Neutral antisite aluminum on the titanium sublattice (AlTi) (next to 6 Al, 4 Pd and 4 Ti) in rhombohedral Al2 Pd2 Ti3 in #166 (supercell of 28 atoms) was studied in r²SCAN+D3(BJ)-ATM, where its near-Fermi-level density of states (DOS, window half-width ≈ 0.4 eV) equals 0.534 states/eV per atom, its spin polarisation in the vicinity of the Fermi level equals 18.47 %, its total magnetization of the cell equals 12.88 μ_B and its maximum local spin moment equals 1.258 μ_B. A neutral Hf vacancy in HfTaFe4 in F-43m (24-atom cell) was studied in PBEsol, where its near-Fermi-level density of states (DOS, window half-width ≈ 0.4 eV) equals 1.017 states/eV per atom, its spin polarisation in the vicinity of the Fermi level equals -4.17 % and its maximum local spin moment equals 1.798 μ_B. monoclinic Au5 Ga1 Sc6 in #12 was studied in HSE06, where its near-Fermi-level density of states (DOS, window half-width ≈ 0.4 eV) equals 0.483 states/eV per atom. tetragonal Cr1 Ge2 Mo5 in #115 was studied in OFR2, where its near-Fermi-level density of states (DOS, window half-width ≈ 0.4 eV) equals 0.575 states/eV per atom. orthorhombic Nb2 O8 Ti1 W1 in #65 was studied in N12, where its near-Fermi-level density of states (DOS, window half-width ≈ 0.4 eV) equals 0.440 states/eV per atom. Within r2SCAN, copper on the nickel site (CuNi) (next to 12 Al) in monoclinic Al8 Ni3 in #12 (sublattice concentration 1/9) is found to have a near-Fermi-level density of states (DOS, window half-width ≈ 0.4 eV) of 0.441 states/eV per atom. Sn substituting for Sb (site 2 of 2) in Y5ScSb6 in C2/m (1 in 18) was studied in r2SCAN, where its near-Fermi-level density of states (DOS, window half-width ≈ 0.4 eV) equals 0.172 states/eV per atom. Within LAK, a neutral platinum-site vacancy (VPt) in orthorhombic Mg1 Pt1 Sc1 in #62 (supercell of 24 atoms) is found to have a near-Fermi-level density of states (DOS, window half-width ≈ 0.4 eV) of 0.627 states/eV per atom. Within r²SCAN+rVV10, neutral antisite platinum on the palladium sublattice (PtPd) in tetragonal Fe1 Ni1 Pd1 Pt1 in #119 (supercell of 32 atoms) is found to have a near-Fermi-level density of states (DOS, window half-width ≈ 0.4 eV) of 0.730 states/eV per atom, a spin polarisation in the vicinity of the Fermi level of -61.30 %, a total magnetization of the cell of 39.31 μ_B and a maximum local spin moment of 3.427 μ_B. Within r²SCAN+D3(BJ), molybdenum on the tantalum site (MoTa) in cubic B1 Ru3 Ta1 in #221 (sublattice concentration 1/8) is found to have a near-Fermi-level density of states (DOS, window half-width ≈ 0.4 eV) of 0.311 states/eV per atom. RuCo2AlC in P4/mmm was studied in r2SCAN, where its near-Fermi-level density of states (DOS, window half-width ≈ 0.4 eV) equals 0.413 states/eV per atom, its spin polarisation in the vicinity of the Fermi level equals -14.81 % and its maximum local spin moment equals 0.889 μ_B. Within r²SCAN+SOC, germanium on the gallium site (GeGa) (12-fold site) in tetragonal Ga5 Ir1 Zr1 in #123 (sublattice concentration 1/20) is found to have a near-Fermi-level density of states (DOS, window half-width ≈ 0.4 eV) of 0.360 states/eV per atom. Within N12, BaNb7O9 in P4/mmm is found to have a near-Fermi-level density of states (DOS, window half-width ≈ 0.4 eV) of 0.286 states/eV per atom. Within LDA, a neutral niobium-site vacancy (VNb) in tetragonal Mo1 N1 Nb1 in #129 (supercell of 24 atoms) is found to have a near-Fermi-level density of states (DOS, window half-width ≈ 0.4 eV) of 0.417 states/eV per atom. Neutral antisite manganese on the iridium sublattice (MnIr) in tetragonal Ir1 Mn1 Pt2 in #123 (supercell of 32 atoms) was studied in r2SCAN, where its near-Fermi-level density of states (DOS, window half-width ≈ 0.4 eV) equals 0.742 states/eV per atom, its spin polarisation in the vicinity of the Fermi level equals 2.85 % and its maximum local spin moment equals 4.089 μ_B. A neutral selenium-site vacancy (VSe) (site 5 of 5) in trigonal ordered Hf0.5Zr0.5Se1.25Te0.75 in #156 (supercell of 36 atoms) was studied in optB88-vdW, where its near-Fermi-level density of states (DOS, window half-width ≈ 0.4 eV) equals 0.368 states/eV per atom. Within PBEsol, silicon on the aluminum site (SiAl) (6-fold site) in trigonal Al3 Cu2 in #164 (sublattice concentration 1/18) is found to have a near-Fermi-level density of states (DOS, window half-width ≈ 0.4 eV) of 0.281 states/eV per atom. A neutral native gold interstitial (Au(i)) in trigonal Ag3 Au1 In2 Ni6 in #156 (supercell of 36 atoms) was studied in PBEsol, where its near-Fermi-level density of states (DOS, window half-width ≈ 0.4 eV) equals 0.981 states/eV per atom. Neutral antisite tungsten on the copper sublattice (WCu) (14-fold site) in orthorhombic Al6 Cu2 Ru1 W1 in #38 (supercell of 30 atoms) was studied in PBEsol, where its near-Fermi-level density of states (DOS, window half-width ≈ 0.4 eV) equals 0.417 states/eV per atom. A neutral niobium-site vacancy (VNb) in cubic Nb3 Sb1 in #223 (supercell of 32 atoms) was studied in PBEsol, where its near-Fermi-level density of states (DOS, window half-width ≈ 0.4 eV) equals 0.695 states/eV per atom. Antimony on the iridium site (SbIr) in A15 Nb3Ir (25% Sb substitution) was studied in SOGGA11, where its near-Fermi-level density of states (DOS, window half-width ≈ 0.4 eV) equals 0.951 states/eV per atom. cubic Laves phase ZrCo2 was studied in r2SCAN, where its near-Fermi-level density of states (DOS, window half-width ≈ 0.4 eV) equals 1.200 states/eV per atom. Within PBEsol, mercury on the aluminum site (HgAl) (14-fold site) in monoclinic Al8 Ca1 Cu4 in #12 (sublattice concentration 1/16) is found to have a near-Fermi-level density of states (DOS, window half-width ≈ 0.4 eV) of 0.239 states/eV per atom. Within r2SCAN, MgCu2-type YbFe2 (remark: 4f moments left out) is found to have a near-Fermi-level density of states (DOS, window half-width ≈ 0.4 eV) of 1.055 states/eV per atom, a spin polarisation in the vicinity of the Fermi level of -58.41 % and a maximum local spin moment of 2.387 μ_B.